Q: What does transition-state theory on r2SCAN+rVV10 give for the reaction O-[C3H9Si]* + AlMe2(OiPr) → O-AlMe(OiPr)* + [C3H9Si]Me (AlMe2(OiPr) = isopropoxodimethylaluminium) at a full inhibitor layer of (dimethylamino)trimethylsilane (bound by SiMe3(NMe2) + H* → SiC3H9* + C2H7N; 2.8 per nm²) on amorphous SiO2 film surface with an areal OH density of 4.1/nm² (in-plane cell area 1.45 nm², pressure of the gas 10 Pa) (remark: not checked against measurements; one patch of a glass that a learned potential made; the slab has a lower form; with estimated vibrations)?
A: The log10(r_net / s⁻¹) per site at 150 °C, competing reactions neglected is -16.7, the log10(r_net / s⁻¹) per site at 250 °C, competing reactions neglected is -14.4 and the log10(r_net / s⁻¹) per site at 350 °C, competing reactions neglected is -12.8.

Q: What does transition-state theory on optB88-vdW//r2SCAN+rVV10 give for the reaction [C2F3O2]* + Mo(CO)6 → [C2F3O2]Mo(CO)5* + CO at a full inhibitor layer of CF3COOH (bound by CF3COOH + NH2* → C2O2F3* + NH3; 3.4 per nm²) on amorphous Si3N4, surface groups: 4.3 NH2/nm² + 4.3 NH/nm² (in-plane cell area 1.16 nm², pressure of the gas 10 Pa) (remark: not checked against measurements; its edge-sharing tetrahedra may be unusually reactive; one patch of a glass that a learned potential made; the slab has a lower form; with estimated vibrations)?
A: The log10(r_net / s⁻¹) per site at 150 °C, competing reactions neglected is -8.1, the log10(r_net / s⁻¹) per site at 250 °C, competing reactions neglected is -6.6 and the log10(r_net / s⁻¹) per site at 350 °C, competing reactions neglected is -5.5.

Task: estimate the transition-state theory on optB88-vdW//r2SCAN+rVV10 result for the reaction Ru(EtCp)2 → C14H17Ru* + H* (by C-H scission, with the H going to the surface's O; Ru(EtCp)2 = bis(ethylcyclopentadienyl)ruthenium) on (2×2) oxygen-covered Ru(0001) surface (¼ ML in threefold hcp sites) (in-plane cell area 1.01 nm², pressure of the gas 10 Pa) (remark: r2SCAN+rVV10 missed its lab check on sticking probabilities; a higher saddle may lie on the way; crowded by its periodic images; the product can fall back, so it assumes a further step that takes 1 s; the saddle covers only part of the step; with estimated vibrations).
Answer: log10(r_net / s⁻¹) per site at 150 °C, competing reactions neglected -0.7, log10(r_net / s⁻¹) per site at 250 °C, competing reactions neglected -1.5, log10(r_net / s⁻¹) per site at 350 °C, competing reactions neglected -3.4 and log10(r_net / s⁻¹) per site at 450 °C, competing reactions neglected -4.8

Q: What does transition-state theory on optB88-vdW//r2SCAN+rVV10 give for the reaction Hf(NEtMe)4 → C12H31HfN4* + H* (by C-H scission; Hf(NEtMe)4 = tetrakis(ethylmethylamido)hafnium) at a full inhibitor layer of butanethiol (bound by BuSH → C4H9* + S* + ½ H2; 2.7 per nm²) on bare (110) face of tungsten (in-plane cell area 1.48 nm², pressure of the gas 10 Pa) (remark: not checked against measurements; a product has no bond to the surface, and might desorb; assumes that the H is carried off; its electronic state is in doubt; the inhibitors move aside, over an unknown barrier; with estimated vibrations)?
A: The log10(r_net / s⁻¹) per site at 150 °C, competing reactions neglected is -2.2, the log10(r_net / s⁻¹) per site at 250 °C, competing reactions neglected is -3.1 and the log10(r_net / s⁻¹) per site at 350 °C, competing reactions neglected is -3.8.